With r2SCAN + Boltzmann transport with a constant mean free path, we obtain for Hg (space group Im-3m) (r2SCAN structure) (remark: this method missed its lab check; the lattice has imaginary phonons at 295 K in one or more functionals) an ordinary weak-field Hall coefficient at 295 K (negative if electron-like) of -7.88 ×10⁻¹⁰ m³/C. Calculations on SnO2:Ta (P42/mnm, 3.12% of Sn sites, [Ta] = 8.6×10²⁰ cm⁻³) (periodic charge-neutral doping, pristine r2SCAN lattice constants, SOC not included) with r2SCAN (remark: not checked against measurements) yield a Fermi level above the conduction band edge (undoped host with as many electrons in jellium) of 1.117 eV. With r2SCAN+rVV10 on rescaled r2SCAN geometries, we obtain for N bound to a monovacancy in Pd (palladium) (space group #225) (nearest neighbors of N: 5 Pd) (remark: not checked against measurements; run without spin, though r2SCAN would give the crystal moments) a binding energy of interstitial N to the vacancy (positive if they attract, without zero-point energy) of 0.35 eV and a binding energy of interstitial N to the vacancy (positive if they attract, with zero-point energy from r2SCAN) of 0.34 eV. Calculations on one Xe atom in amorphous hydrogenated silicon carbide (a-SiC:H) containing 42 at.% hydrogen (Si40C44H60 model) with transition-state theory on r2SCAN on r2SCAN+rVV10 geometries (remark: not checked against measurements; the glass is a bond-switching model; uncertain by an order of magnitude or more; a real film may be far more permeable; in some cells the top is approximate, as no saddle converged) yield a log10 of the permeability in mol/(m s Pa) (dilute gas, 25 °C, median over 5 cells) of -83.8, a log10 of the permeability in mol/(m s Pa) (dilute gas, 200 °C, median over 5 cells) of -58.2 and a log10 of the permeability in mol/(m s Pa) (dilute gas, 400 °C, median over 5 cells) of -45.2. Calculations on a Ga atom (with a share of the trapped electrons; neighbours O at 1.89, 1.91 and 1.95 Å; nearest metal Ga at 2.48 Å; 3.94 Å from the defect) at interstitial H (charge -1; as a hydroxyl; nearest metals Ga at 2.3 Å, Zn at 2.4 Å, Ga at 2.5 Å, Ga at 2.6 Å and Ga at 2.7 Å) in a-GaZnO (Ga:Zn = 5:1) with r2SCAN ΔSCF (remark: not checked against measurements; a learned potential made the glass; metals trap two of the electrons, and in HSE06 such forms are almost never as stable as charge +1; includes a lasting rearrangement of the glass; without the cell's charged background, about 0.2 eV higher per unit of positive charge) yield a core-level Ga 2p binding-energy shift (relative to its element's mean in the defect-free film) of -0.45 eV. Calculations on P42/nmc tetragonal Hf0.5Zr0.5O2, Lu on 6.25% of cation sites, compensating O vacancies on 1.56% of O sites (ε_xx = ε_yy = -2% referred to the polar phase's (001) plane, this phase's own lowest-energy orientation, one SQS realization, Hf15Zr15Lu2O63) with r2SCAN+rVV10 yield a density of 8.599 g/cm³ and an effective polar phonon frequency of 235 cm-1. Calculations on a free-standing (101) film of 6 cation layers cut from tetragonal (P42/nmc) ZrO2 (indexed on a 3.6 × 3.6 × 5.2 Å cell, bare, doped with 2 Al for Zr and 1 O vacancy per 45 Å² cell, dopants in the middle layers) with LDA on r2SCAN+rVV10 geometries (remark: not checked against measurements; the doped film is only metastable) yield a solution energy (taking up corundum and giving off monoclinic ZrO2) of 1.279 eV per Al and a magnitude of the change on doping in the vacuum-level step of 0.07 eV. Calculations on BaTiO3 (space group P4mm) (tetragonal perovskite structure, in tension along [001], other stresses relaxed) with HSE06 on r2SCAN geometries (remark: in r2SCAN the structure is unstable, or nearly so, even before it's strained; the structure may change to another form before the highest stress; on a coarse k-mesh that may miss the band edges) yield a band gap (at r2SCAN's highest stress) of 2.62 eV. With PBE0-D3(BJ)/SMD//B3LYP-D4 with no outer waters, we obtain for the aqueous equilibrium [Ga(H2O)6]³⁺ + C2H4O7P2⁴⁻ ⇌ [Ga(C2H5O7P2)(OH)(H2O)2]⁻ + 3 H2O (ligand, in any protonation state: 1-hydroxyethane-1,1-diphosphonate) (remark: the same calculation in ωB97M-V/SMD missed its lab check; the method's mean absolute error on like measurements is 8.8 log units) a log10 of the binding constant at 25 °C of 54.5. Calculations on interstitial oxygen in amorphous indium gallium zinc oxide (In:Ga:Zn = 3:2:1) (site forming a peroxide in charge state 0, one O bonded to Ga (1.86 Å) and In (2.18 Å), the other to Ga (2.16 Å) and In (2.17 Å), Fermi level at the CBM, relative to ½O2) with HSE06 (remark: a learned potential made the glass; not checked against measurements, and a related check on crystals missed; one site in one model) yield a formation energy (charge 0) of 0.59 eV and a formation energy (charge -2) of -0.55 eV. With ωB97M-V//r2SCAN+rVV10, we obtain for the reaction [C6H5S]* + Hf(NMe2)4 → NMe2* + [C6H5S]Hf(NMe2)3 (Hf(NMe2)4 = tetrakis(dimethylamido)hafnium) at a full inhibitor layer of benzenethiol (bound by PhSH + OH* → C6H5S* + H2O; 4.2 per nm²), less one molecule per cell, on amorphous HfO2 with 6.7×10¹⁴ OH/cm² (1.19 nm² supercell) (remark: not checked against measurements; one patch of a glass that a learned potential made; the separated products may be too high) a reaction energy (from the separated reactants to the separated products) of -0.03 eV. Calculations on a nitrogen interstitial defect in bixbyite indium sesquioxide (space group #206) (charge 0, spin 1/2, about C1 symmetry, nucleus: O with 4 In at 2.14 to 2.25 Å, 2.78 Å from the atom with the most spin) with HSE06 yield an isotropic ¹⁷O hyperfine coupling a of -6.72 MHz, an axial ¹⁷O hyperfine coupling b (A∥ = a + 2b) of -3.43 MHz, a quadrupole coupling eQVzz/h of ¹⁷O of 2.21 MHz, a field-gradient asymmetry η of 0.34, a net spin on the atom (in its Voronoi cell) of 0.018 electrons and a net s spin on the atom (in its PAW sphere) of 0.001 electrons. Calculations on an ordered monolayer of the thiol C12H10S (R-SH → RS* + H*, R = biphenyl-4-yl, H* on a surface anion) on bare monoclinic WO3(001) (3.69 molecules per nm², 2 per cell) with BEEF-vdW on rev-vdW-DF2 geometries (remark: not checked against measurements; protons moved, so the layer isn't quite the equation's product) yield a reaction energy per molecule (from the uncoated surface and the gas, negative if favourable) of -0.94 eV. Calculations on the aqueous cleavage of the Si-N bond of Si(CH3)(OH)2-NHSiH3 (a cluster model of SiCN) by HF2⁻ (3 further explicit waters, etchant at 1 mol/L, associative path) with PBE0-D3(BJ)/SMD//B3LYP-D4 (remark: this method missed its lab check) yield a Gibbs energy of the reactant complex relative to the separated reactants (25 °C) of 11.9 kJ/mol, a Gibbs energy of the first transition state relative to the separated reactants (Si-F forms, 25 °C) of 68.4 kJ/mol, a Gibbs energy of the intermediate relative to the separated reactants (adduct, 25 °C) of 18.1 kJ/mol and a Gibbs energy of the product complex relative to the separated reactants (25 °C) of -21.0 kJ/mol. Calculations on Sc-doped rutile TiO2 with 2 Sc replacing Ti and 2 interstitial H per 8 formula units (stress-free P1 phase, most stable arrangement tested, ideal rutile frame with a ≤ b, single-domain state at fixed strain and 0 K) with LDA (remark: the same calculation in r2SCAN+rVV10 missed its lab check; undoped rutile TiO2 comes out much too soft) yield a permittivity between fields of ±1 MV/cm (along c) of 46.4, a polarization induced by 1 MV/cm (along c, in the stiffer sense) of 3.99 μC/cm², an energy density stored at 1 MV/cm (along c, in the stiffer sense) of 1.98 J/cm³, a polarization induced by 1 MV/cm (along c, in the softer sense) of 4.05 μC/cm² and an energy density stored at 1 MV/cm (along c, in the softer sense) of 2.03 J/cm³. Calculations on the reaction AsH3(g) → AsH2* + H* (dissociative adsorption; AsH2 goes to the Si adatom and H to the Si rest atom) at an adatom and the nearest rest atom (bare Si and bare Si) on adatom-reconstructed clean Si(111)-2×2 (1.54 nm² surface cell) with r2SCAN+rVV10 yield a zero-point correction to the activation barrier (from the adsorbed state) of -0.04 eV, a zero-point correction to the transition-state energy (relative to the separated reactants) of 0.00 eV, a zero-point correction to the adsorption energy before reaction of 0.04 eV and a zero-point correction to the reaction energy (from the separated reactants to the product) of 0.07 eV.